First-principles data

Pb4PtRh(110) slab (Cmme, No. 67), 7.6-Å-thick slab by PET-OMAD-S (machine-learned potential) -> γ_surf 0.66 J/m²
HfSiC2(11-20) slab (R3m, No. 160), 8.3-Å-thick slab by PET-MAD-S 1.6 (machine-learned potential) -> γ_surf 1.62 J/m²
L12 Zn3Ti(111) slab (Pm-3m, No. 221), 17.8-Å-thick slab by PBEsol -> γ_surf 1.62 J/m²
ThCr2Si2-type Pd2BaAs2(100) slab, 4.5-Å-thick slab by PBE -> γ_surf 0.56 J/m²
PaC2(001) slab (I4/mmm, No. 139), 15.2-Å-thick slab by r²SCAN+SOC (remark: doubtful: it includes the strain energy of another functional's geometry) -> γ_surf 1.71 J/m²
CsI (Fm-3m), (110) surface, 11.1 Å film by PBEsol -> γ_surf 0.15 J/m²
GeSi4C(11-20) slab (P3m1, No. 156), 7.3-Å-thick slab by PBE (remark: doubtful: it includes the strain energy of another functional's geometry) -> γ_surf 1.12 J/m²
Ta2O5(010) slab (Cmmm, No. 65), 6.5-Å-thick slab by PBEsol -> γ_surf 0.77 J/m²